DFT results

Calculations on the CaPd$_{2}$PAs (100) surface (space group I4mm) (4.2 Å thin film) with DFT-PBEsol yield an E$_{surf}$ of 0.95 J/m^2.
Calculations on the TaRh$_{2}$Zn (100) surface (space group I4/mmm) (6.1 Å thin film) with PET-MAD-S 1.6 (machine-learned potential) yield an E$_{surf}$ of 2.30 J/m^2.